Simulation summary

| Crystal | Case | Theory | Remark | net Nb gain per ALD cycle at a substrate temperature of 400 °C [atoms/nm²] | net Si gain per ALD cycle at a substrate temperature of 400 °C [atoms/nm²] |
|---|---|---|---|---|---|
| thermal ALD of NbSi2 on Si-terminated NbSi2(10-12) from NbCp(CO)4, then SiH4 | doses: 10 Pa for 2 s then 100 Pa for 10 s, with 5 s purges | a mean-field microkinetic model on rev-vdW-DF2 (worse than guessing on published processes) | this model missed its lab check; the model has no sink for the precursor's carbon, so any that stays limits growth; saturation is unsure, as dense layers rebuild the surface; no growth of NbSi2, with solid SiC favoured; that may be false, as this functional puts deposition too far uphill | 0.00 | 0.00 |